First-principles data

1. bismuth scandium aluminum oxide (Bi2ScAlO6) in P-6m2: GGA-PBEsol volume 13.6 A^3/atom
2. CoNiGeSi in Pmm2: SevenNet-l3i5 (machine-learned potential) volume 12.3 A^3/atom